r2SCAN run on InGaS3 (space group #169), at 600 K finished: phononic part of the thermal conductivity for heat flow along the crystallographic a axis = 1.6 W/m-K, κ_L,b = 1.6 W/m-K, κ_ph ∥ c = 2.1 W/m-K
r2SCAN+U run on TlFeO3 (space group #62) (remark: without LO-TO splitting) finished: highest-frequency Γ mode without LO–TO splitting = 618 cm-1